Calculated properties

Task: estimate the RPBE//r²SCAN+rVV10 result for the reaction WCl4* → WCl3* + Cl* (further dissociation; following WCl5 → WCl4* + Cl*; the grafted W is bonded to four Ru of the surface) on bare Ru(0001) (1.01 nm² cell) (remark: not checked against measurements).
Answer: barrier for the reverse reaction 0.11 eV

Q: What does r²SCAN give for an O vacancy near the interface of amorphous HfO2 on amorphous In3GaZn2O8 (0.1 Å into the amorphous HfO2 from interface 1, total charge +2, reaction: H in the O vacancy + H on a nearby anion → the vacancy + H2) (remark: one path at one site in one model; the products have a lower arrangement; not checked against measurements)?
A: The reverse energy barrier is 0.23 eV and the reaction energy is 0.24 eV.

Task: estimate the RPBE//r²SCAN+rVV10 result for the etch step (*O)SiF3 + HF(g) + NH3(g) → *OH + NH3(g) + SiF4(g) (HF breaking the last Si-O back bond, with NH3 as the proton's relay; once the site has reacted with 1 HF) on a-SiO2 (4.1 F/nm²) (at the Si that starts bonded to F at 1.56, F at 1.57, F at 1.57 and O at 1.61 Å, whose 1.61 Å bond breaks, 1.45 nm² cell) (remark: r2SCAN+rVV10 missed its lab check on barriers; a barrierless path may exist; a higher saddle may lie on the way; one patch of a glass that a learned potential made; one site of one small amorphous model; the saddle covers only a later part of the step; the saddle covers only part of the step; the surface is metastable, as it has a lower form).
Answer: reverse barrier from the adsorbed products 0.37 eV

Task: estimate the RPBE//r²SCAN+rVV10 result for the etch step (*Si)2(*SiH)SiF + HF(g) + NH3(g) → (*Si)2SiF2 + *SiH2 + NH3(g) (HF breaking the Si-Si dimer bond, with NH3 as the proton's relay) on Si(100)-(2×1), with one H on each dimer atom (1.18 nm² cell) (remark: r2SCAN+rVV10 missed its lab check on barriers; a higher saddle may lie on the way; the saddle covers only a later part of the step; the saddle covers only part of the step).
Answer: reverse barrier from the adsorbed products 1.25 eV

Task: estimate the HSE result for a regular Si-N bond near the interface of Si3N4 on Si(001) (0.5 Å into the Si from interface 1, total charge 0, reaction: Si-N + H2O → Si-OH + H-N) (remark: one path at one site in one model; not checked against measurements).
Answer: reverse energy barrier 0.67 eV

Task: estimate the r²SCAN result for oxygen vacancy near the a-HfO2/a-In2O3 interface (2.6 Å into the amorphous In2O3 from interface 2, total charge 0, reaction: the O vacancy + H2 → 2 H on its cations) (remark: one path at one site in one model; may include a change elsewhere in the stack; not checked against measurements).
Answer: reverse energy barrier 1.13 eV

Task: estimate the RPBE//r²SCAN+rVV10 result for the etch step (*N)2(*NH)SiF + PF5(g) → (*N)2SiF2···*NH(PF4) (PF5 adding across the Si-N back bond (to *NH)) on β-phase Si3N4 (0001) surface functionalized with NH2 at 6.0 groups/nm² and NH at 6.0 groups/nm² (1.50 nm² cell) (remark: r2SCAN+rVV10 missed its lab check on barriers; a higher saddle may lie on the way; other bonds change too; the saddle covers only a later part of the step; the saddle covers only part of the step).
Answer: reverse activation barrier 0.17 eV

Q: What does RPBE give for V_O near the SiO2/Si(001) interface (0.0 Å into the Si from interface 1, total charge 0, reaction: Si-Si + H2 → Si-H + H-Si) (remark: one path at one site in one model; the products have a lower arrangement; not checked against measurements)?
A: The reverse energy barrier is 1.45 eV.

Q: What does rev-vdW-DF2//r²SCAN+rVV10 give for the reaction H2 → H* + H* (dissociative adsorption) on clean amorphous InGaZnO4 surface (1.16 nm² cell) (remark: r2SCAN+rVV10 missed its lab check on barriers; a product with both H on O may be much lower; one patch of a glass that a learned potential made)?
A: The activation energy of the backward reaction is 0.52 eV.

Task: estimate the HISS result for an unsaturated bond on a Ga atom bonded to three N atoms, close to the interface of Si3N4 on GaN(1-100) (0.7 Å into the GaN from interface 1, total charge 0, reaction: Ga• + H2 → Ga-H + H) (remark: one path at one site in one model; the end was held apart, and is no minimum; a doubtful saddle; no saddle lies above both ends; not checked against measurements).
Answer: reverse energy barrier 0.00 eV

Task: estimate the r²SCAN result for a Si dangling bond with three C back bonds near the interface of SiO2 on 4H-SiC{0001} polar faces (0.8 Å into the 4H-SiC from interface 1, the Si face, (0001), of 4H-SiC against SiO2, total charge 0, reaction: Si• + HCl → Si-Cl + H) (remark: one path at one site in one model; the released atom ends up bonded, not free; not checked against measurements).
Answer: reverse energy barrier 2.43 eV

Task: estimate the r²SCAN+rVV10 result for the reaction AsH2* + H* → AsH* + H2(g) (elimination from an adsorbed fragment; the group's H leaves with the other site's H) at the two atoms of one dimer (Ge-AsH2 and Ge-H) on otherwise H-covered Si(001)-2×1 (2.36 nm² cell) (remark: not checked against measurements; a spin crossing wasn't calculated; the path's product lies well above the lowest).
Answer: reverse barrier from the adsorbed products 0.06 eV